DFT results

According to PBEsol, Cl4 H2 Mg3 (I4/mmm) has a hole effective mass mh* harmonically averaged over directions of 0.876 m0, a polycrystalline shear modulus in the Voigt-Reuss-Hill approximation of 15.13 GPa, a VRH-averaged elastic modulus E of 38.19 GPa, an elastic stiffness c11 of 54.93 GPa and an elastic stiffness c12 of 20.43 GPa.
According to rev-vdW-DF2, Mo2S3Se (P3m1) has a lattice constant a of 3.200 Å and a cell length c of 12.51 Å.
According to PET-OMat-S (machine-learned potential), a neutral v_Ge center in Ge1 Si2 (I-4m2) (30-atom supercell, Si-rich conditions) has a ΔEf of 3.50 eV.
According to PBE+D3(BJ), a neutral v_Sb center (site 6 of 6) in Sb2 Se1 Te2 (P1) (30-atom cell, chemical potentials of the pure elements) (remark: doubtful) has a ΔEf of 1.38 eV.
At the PET-OMat-S (machine-learned potential) level, Al1 In2 N6 Sc3 (Cm) shows a formation energy per atom of -1.03 eV per atom.
According to MEAM (force field), dhcp Pd (0001) (P63/mmc) (15.8 Å thick) has a surface energy σ of 1.40 J m-2. As measured, Pd (fcc, Fm-3m) has a mean surface energy of 2.1 J/m².
According to r2SCAN+rVV10, SnSiTe (P4/nmm) has a N(E) within ~0.4 eV of EF of 0.374 states/eV per atom.
According to PBE, Ag1 F2 Li1 (100) (Pmn21) (4.7 Å thick) has a surface energy σ of 0.30 J m-2.
At the PBEsol level, Mo substituting for Nb in C15 NbCr2 (Fd-3m) (1 in 8) shows an energy of substitution of 0.50 eV.
At the PBE level, a Pd_Li center (site 1 of 2) in Li2 Nb1 O6 Ta1 (R3) (substitution level 1/8) shows a lattice constant a of 5.229 Å, a cell length c of 14.04 Å, an average distance from the dopant site to its 6 nearest neighbors of 2.348 Å and a change in cell volume per atom of 2.126 %.
According to AM05, Ge3 S1 Se1 Te1 (11-20) (P3m1) (7.9 Å thick) (remark: doubtful: it includes the strain energy of another functional's geometry) has a surface energy σ of 0.23 J m-2.
At the r2SCAN+rVV10 level, the (11-20) surface of Al3As2Sb (P3m1) (6.2 Å film) shows an electron affinity (EA) of 4.97 eV.